Simulation summary

crystal; symmetry; case; functional; result
Sr₄HgSn₂; R3̄m, No. 166; Sb substitutional on Sn (Sb_Sn), substituted fraction x = 1/8; GGA-PBEsol; maximum site-projected spin moment 0.026 μB
Ti₈Ga₄CN₃; P3̄m1, No. 164; -; LDA; density of electronic states g(E) within roughly 0.4 eV on either side of the Fermi level 0.429 states/eV per atom